{"compound": "rock-salt SiC", "space_group": "Fm-3m", "method": "PET-OMat-S (machine-learned potential)", "energy relative to the P3m1 structure [meV/atom]": 754.6}